First-principles data

At the LDA level, Ag₂S₃(100) surface (Fdd2, orthorhombic) (6.0 Å film) (remark: doubtful: it includes the strain energy of another functional's geometry) shows a γ_surf of 0.50 J m-2. At the HSE06 level, In₃B₂PAs₄(100) surface (Imm2, orthorhombic) (7.6 Å film) (remark: doubtful: it includes the strain energy of another functional's geometry) shows a γ_surf of 0.39 J m-2. At the PBEsol level, ordered Sr₀.₅Ca₂.₅Zn₂(110) surface (P4/mmm, tetragonal) (7.8 Å film) shows a γ_surf of 0.64 J m-2. At the r2SCAN+rVV10 level, InNiRhMg(110) surface (F-43m, cubic) (4.4 Å film) shows a γ_surf of 1.52 J m-2. At the PET-OMat-S (machine-learned potential) level, ordered Ba₀.₅Sr₁.₅Zn(110) surface (P4mm, tetragonal) (11.1 Å film) shows a γ_surf of 0.33 J m-2. According to HISS, In₃Zn₂(101) surface (P4/mbm, tetragonal) (12.6 Å film) (remark: doubtful: it includes the strain energy of another functional's geometry) has a γ_surf of 0.51 J m-2. At the PBEsol level, HfBaAs₂(11-20) surface (R-3m, rhombohedral) (8.0 Å film) shows a γ_surf of 0.82 J m-2. At the r2SCAN level, the (010) surface of Sr2AgGa (Amm2) (4.5 Å film) shows a γ_surf of 0.57 J m-2. At the PBEsol+D3(BJ) level, the (11-20) surface of Zn4SSe3 (P3m1) (5.9 Å film) (remark: doubtful: it includes the strain energy of another functional's geometry) shows a γ_surf of 0.71 J m-2. According to PBEsol, VNbO₅(100) surface (P4/nmm, tetragonal) (6.8 Å film) has a γ_surf of 0.57 J m-2. According to MACE-MPA-0+D3(BJ) (machine-learned potential), BiAlCa₂O₆(010) surface (P2₁/c, monoclinic) (5.6 Å film) has a γ_surf of 1.15 J m-2. At the MEAM (force field) level, Ni₃Pd(010) surface (C2/m, monoclinic) (6.4 Å film) shows a γ_surf of 1.84 J m-2.